DFT results

We ran r²SCAN on MgCdAs4 (space group F222) (1 + 1 superlattice) and found that its electron effective mass is 0.17 m_e. We ran r²SCAN on Rb2Mg2SbBi (space group P4mm, No. 99) and found that its electron effective mass is 0.13 m_e. When Fr2SbIBr4 (space group I4mm, No. 107) is calculated with r²SCAN+SOC (remark: doubtful), the electron effective mass is 2.29 m_e. We ran LAK on TiAuIn (space group F-43m, No. 216) and found that its electron effective mass is 0.90 m_e. When CsKBi2O5 (space group P1, No. 1) is calculated with WC (remark: doubtful), the electron effective mass is 1.11 m_e. When half-Heusler ZrNiGe (space group F-43m) is calculated with LDA, the electron effective mass is 0.64 m_e. We ran r²SCAN on MgCa4O5 (space group I4/m, No. 87) (remark: doubtful) and found that its electron effective mass is 0.61 m_e. We ran LDA on Lu2Si2O7 (space group P21/c) and found that its electron effective mass is 0.46 m_e. We ran MN12-L on La2SeS3 (space group Imm2, No. 44) and found that its electron effective mass is 0.66 m_e. When KSnGaF6 (space group P312, No. 149) is calculated with HSE, the electron effective mass is 0.68 m_e. We ran TASK on Ge2BiInSe5 (space group Cm) and found that its electron effective mass is 0.62 m_e. We ran HSE on CaZn3Se3Te (space group R3m, No. 160) and found that its electron effective mass is 0.17 m_e. When Sr2Hf3S8 (space group C2/m, No. 12) is calculated with r²SCAN (remark: doubtful), the electron effective mass is 0.70 m_e. When ScAs3Te6 (space group R3m, No. 160) is calculated with TASK, the electron effective mass is 0.16 m_e. When Ga2BAs2Sb (space group Imm2, No. 44) is calculated with r²SCAN, the electron effective mass is 0.18 m_e. When In2PAs (space group I-42d, No. 122) is calculated with rSCAN, the electron effective mass is 0.04 m_e.